DFT results

r²SCAN predicts that La8MgHf15Ir16 (P-4m2, No. 115) has a formation energy of -0.9 eV per atom.

r²SCAN predicts that Sr2NbN3 (C2/c, No. 15) has a formation energy of -1.3 eV per atom.

r²SCAN gives Zr27Ti26C54As (P-1, No. 2) a formation energy of -0.9 eV per atom.

r²SCAN predicts that BaZn2P2 (P-3m1, No. 164) has a formation energy of -0.8 eV per atom.